Simulation summary

1. tetragonal TiTaAl₂ [I4/mmm]: PET-OMat-S (machine-learned potential) formation energy per atom -0.33 eV per atom